First-principles data

## clean (110) surface of tungsten, reaction Si(OH)(OtBu)3 → Si(OH)(OtBu)2* + OtBu* (Si(OH)(OtBu)3 = tris(tert-butoxy)(hydroxy)silane), 1.13 nm² cell
r²SCAN+rVV10 results
remark: crowded by its periodic images
Bader charge of the reacting W atom at the transition state: 0.40 e
Bader charge of the reacting Si atom at the transition state: 2.16 e
Bader charge of the reacting O atom at the transition state: -1.28 e